Simulation summary

| compound | space group | system | functional | remark | result | lab value |
|---|---|---|---|---|---|---|
| tetragonal YSc2AlN4 | I4/mmm, #139 | -2.4% uniaxial strain along [001] | DFT (PBE) | - | average Poisson strain 0.741 % | - |
| orthorhombic MnFeCo3Ni3 | Pmm2, #25 | - | PET-OMat-S (machine-learned potential) | - | atomic volume 11 Å³/atom | - |
| rhombohedral Au2S3I | R-3m, #166 | - | DFT (PBEsol) | - | ΔEf 0.0 eV/atom | - |
| monoclinic Mg2CdSnO4 | Pm, #6 | at 4 GPa | DFT-LDA | doubtful: the cells may differ in a second way, such as a distortion that only some of them made, so their differences needn't come from the stated change | electron effective mass 0.53 m_0 | - |
| rhombohedral PbMgS2 | R-3m, #166 | - | DFT (PBEsol) | - | theoretical density 5.716 g/cm^3; average distance from each atom to its closest neighbor 2.716 angstrom; lattice parameter a 3.897 angstrom; lattice parameter c 19.59 angstrom; mean distance d_avg of the 6 nearest atoms from the Mg site 2.645 angstrom | - |
| tetragonal ordered Sn0.1Si0.4Ge0.5 | I-4m2, #119 | -3.6% biaxial strain in the (001) plane | DFT (PBE) | without LO-TO splitting | highest-frequency Γ mode without LO–TO splitting 406 cm-1 | - |
| monoclinic Cd3Al2SiO8 | Cm, #8 | - | DFT (PBE) | - | theoretical band gap 0.9 eV | - |
| rock-salt calcium sulfide | - | at 2 GPa | GLLB-SC | - | theoretical minimum vertical band gap 5.365 eV | CaS (Fm-3m) at ambient pressure: smallest direct gap 5.3 eV |
| SnGeSiN4 | Pm | -1% uniaxial strain along [100] | DFT (PBEsol) | - | atomic volume 13 Å³/atom | - |
| orthorhombic Ba3HfTi2O9 | Pmm2, #25 | +2.4% biaxial strain in the (100) plane, other dimensions held | DFT (PBE) | doubtful | harmonic mean of the directional hole effective masses 1.395 m_0 | - |
| orthorhombic ordered AlP0.75As0.25 | Amm2, #38 | - | GW (G0W0 from PBE) | - | theoretical band gap 2.0 eV | - |
| monoclinic CuBr2 (copper(II) bromide) | C2/m, #12 | +0.8% biaxial strain in the (001) plane | r2SCAN+D3(BJ) | - | longest center-to-vertex distance in the Br coordination polyhedron 2.413 angstrom; εzz (z normal to the (001) plane) -0.580 % | - |
| cubic SnPd3 | Pm-3m, #221 | on the lattice of CoPd3 | DFT (PBE) | doubtful | N(E) within ~0.2 eV of EF 0.223 states/eV per atom | - |
| TaReSi | Ima2 | - | r2SCAN meta-GGA | - | atomic volume 15 Å³/atom | - |
| monoclinic Pt6CoNiSi8 | Cm, #8 | +3% biaxial strain in the (001) plane | DFT (PBEsol) | - | theoretical band gap 0.0 eV | - |
| RbNa7Co2O6 | C2/m | - | PBE+U | - | maximum local spin moment 2.560 μB | - |